First-principles data

As₈CoFeMn₂ (space group C2/m) by DFT (r2SCAN) (remark: doubtful: it relaxed to a cell whose proportions differ from the given one's by over 8%) => electronic DOS in a window of about ±0.4 eV centered on the Fermi energy 0.316 states/eV per atom, degree of spin polarisation around EF -33.90 %, largest normal-mode wavenumber at the simulation cell's Brillouin-zone center 298.9 cm^-1, highest spin magnetic moment among all atomic sites 2.934 μB
Fe₃Ta₂V (space group R3̄m) by r2SCAN+rVV10 (remark: doubtful) => electronic DOS in a window of about ±0.4 eV centered on the Fermi energy 0.826 states/eV per atom, degree of spin polarisation around EF 14.84 %, highest spin magnetic moment among all atomic sites 2.256 μB
HfPt₂S₁₀Ta₂ (space group C2/m), -1.5% biaxial strain in the (100) plane by DFT (r2SCAN) => electronic DOS in a window of about ±0.4 eV centered on the Fermi energy 0.273 states/eV per atom
N₆Ti₅Zr (space group P4/mmm) by DFT (LDA) => electronic DOS in a window of about ±0.4 eV centered on the Fermi energy 0.411 states/eV per atom
AgAuGa₄In₂La₂ (space group C2) by hybrid DFT (HSE06) => electronic DOS in a window of about ±0.4 eV centered on the Fermi energy 0.240 states/eV per atom, energy of mixing ΔE_mix (reference states: LaAuInGa₂ and LaAgInGa₂, both in space group Imm2) 2.243 meV/atom
B₆Ni₅Pd (space group Cm) by hybrid DFT (HSE06) => electronic DOS in a window of about ±0.4 eV centered on the Fermi energy 0.149 states/eV per atom
AgAuBeGeO₄ (space group I4̄) by DFT-PBEsol => electronic DOS in a window of about ±0.4 eV centered on the Fermi energy 0.340 states/eV per atom, largest normal-mode wavenumber at the simulation cell's Brillouin-zone center 770.1 cm^-1
InLu₂O₆Sn₃ (space group C2/m), -1% biaxial strain in the (010) plane by hybrid DFT (HSE06) => electronic DOS in a window of about ±0.4 eV centered on the Fermi energy 0.112 states/eV per atom, energy relative to the unstrained structure 2.311 meV/atom, average in-plane stress (σxx + σyy)/2 (tensile > 0) -2.315 GPa
HfNb₂O₄ (space group I4₁/amd), on the lattice of HfV2O4 by HISS => electronic DOS in a window of about ±0.4 eV centered on the Fermi energy 0.230 states/eV per atom
C₆NbTi₅ (space group P3̄m1) by r2SCAN+SOC => electronic DOS in a window of about ±0.4 eV centered on the Fermi energy 0.203 states/eV per atom
Te₄V₃ (space group P6₃/m) by DFT (r2SCAN) => electronic DOS in a window of about ±0.4 eV centered on the Fermi energy 0.624 states/eV per atom
Al₃Au₄GaMg₄ (space group P4̄3m) by hybrid DFT (HSE06) => electronic DOS in a window of about ±0.4 eV centered on the Fermi energy 0.337 states/eV per atom, largest normal-mode wavenumber at the simulation cell's Brillouin-zone center 278.0 cm^-1, energy of mixing ΔE_mix (reference states: MgAuGa and MgAuAl, both in space group F4̄3m) -1.165 meV/atom
As₂GeSn (space group I4̄2d) by vdW-DF3-opt1 => electronic DOS in a window of about ±0.4 eV centered on the Fermi energy 0.344 states/eV per atom
CrIr₁₀Ta (space group C2/m) by AM05+SOC => electronic DOS in a window of about ±0.4 eV centered on the Fermi energy 0.816 states/eV per atom, highest spin magnetic moment among all atomic sites 1.253 μB, largest magnitude of the atomic orbital moment μL 0.074 μB
TiPdSi (space group P-6m2) by vdW-DF3-opt1 => electronic DOS in a window of about ±0.4 eV centered on the Fermi energy 0.617 states/eV per atom
Ta2NbN3 (space group Ima2) by OFR2 => electronic DOS in a window of about ±0.4 eV centered on the Fermi energy 0.124 states/eV per atom